zinc blende indium(III) phosphide (F-43m), Sb(In), lowest formation energy configuration for each q
functional: HSE
ε(+2/+1) − E_VBM at ΔV/V = -1.5% (hydrostatic): 0.873 eV
ε(+2/+1) − E_VBM at ΔV/V = +1.5% (hydrostatic): 0.840 eV
thermodynamic transition level ε(+2/+1) relative to the valence band maximum under -2% biaxial strain in the (001) plane: 0.796 eV
thermodynamic transition level ε(+2/+1) relative to the valence band maximum under +2% biaxial strain in the (001) plane: 0.705 eV
ε(+2/+1) − E_VBM under [110] uniaxial stress at -1% strain: 0.805 eV
ε(+2/+1) − E_VBM under [110] uniaxial stress at +1% strain: 0.812 eV

t-Hf0.5Zr0.5O2 (101) slab in vacuum (P42/nmc, 5 cation layers), indexing cell: 3.6 × 3.6 × 5.2 Å, cation order: alternating Hf/Zr planes, HF coverage: 1 per 45 Å² cell on each face
functional: r2SCAN+rVV10
remark: not checked against measurements; the bare film is only metastable
average adsorption energy E_ads per HF molecule, referenced to the clean slab (negative if favourable): -2.419 eV